First-principles data

Calculations on the Langmuir–Hinshelwood step acac(a) + CH3CH2OH(a) → Hacac(a) + CH3CH2O(a) over Ir(111) (Hacac: acetylacetone (enol), acac: acetylacetonate) with harmonic transition-state theory on r2SCAN+rVV10//rev-vdW-DF2 (remark: the same calculation in rev-vdW-DF2 missed its lab check on barriers; the saddle is only one stage's, and another may be higher; DFT didn't follow the whole path) yield a log10 of the forward rate constant in s⁻¹ at 200 °C, per site at unit coverages of 11.0, a log10 of the forward rate constant in s⁻¹ at 300 °C, per site at unit coverages of 11.4 and a log10 of the forward rate constant in s⁻¹ at 400 °C, per site at unit coverages of 11.6.
With harmonic transition-state theory on RPBE//rev-vdW-DF2, we obtain for the bond scission of adsorbed HCOO that gives HCO* and O* on ruthenium (0001) a lg(k_fwd/s⁻¹) at 200 °C of 1.0, a lg(k_fwd/s⁻¹) at 300 °C of 3.0, a lg(k_fwd/s⁻¹) at 400 °C of 4.4 and a lg(k_rev/s⁻¹) at 300 °C, site-normalised, unit coverages of 3.9.